Computed values

* ordered Cd0.25Zn0.75Te(11-20) surface (R3m), 8.7 Å thick layer: PBEsol surface energy 0.28 J m-2
* Ta6Nb5 (C2/m), (100) surface, 11.7 Å film: r2SCAN surface energy 2.67 J m-2
* Zn2CaP2(10-11) surface (P-3m1), 6.1 Å thick layer: LDA (remark: doubtful: it includes the strain energy of another functional's geometry) surface energy 1.08 J m-2
* SnPb4SSe4(100) surface (I4/m), 4.8 Å thick layer: r2SCAN surface energy 0.41 J m-2